DFT results

Task: estimate the LAK on r2SCAN geometries result for a Ga atom (bonded to 4 O; 3.98 Å from the defect) at an O vacancy (charge 0; the missing O was bonded to 3 In and 1 Ga; nearest metals Ga at 1.8 Å, In at 2.0 Å, In at 2.3 Å, In at 2.6 Å and Ga at 3.6 Å) in InGaZnO4 (amorphous) (remark: such values missed their lab check; a learned potential made the glass; it may ionize in a larger cell).
Answer: gallium-71 quadrupolar coupling C_Q 15.0 MHz